First-principles data

Calculations on CaPdPb (Pnma) with DFT-r2SCAN yield a resistivity times mean free path along worst axis of 26.8 ×10⁻¹⁶ Ω m².

Calculations on TiNbPt$_{2}$ (#123) with DFT-r2SCAN yield a resistivity times mean free path along worst axis of 8.73 ×10⁻¹⁶ Ω m² and a spin polarisation of current of 4 %.

With DFT-r2SCAN, we obtain for CaYAu2 (P4/mmm) a resistivity times mean free path along worst axis of 10.3 ×10⁻¹⁶ Ω m².

With DFT-r2SCAN, we obtain for Ca$_{3}$Ac$_{2}$Sb$_{3}$O$_{14}$ (#12) a resistivity times mean free path along worst axis of 750 ×10⁻¹⁶ Ω m² and a spin polarisation of current of -100 %.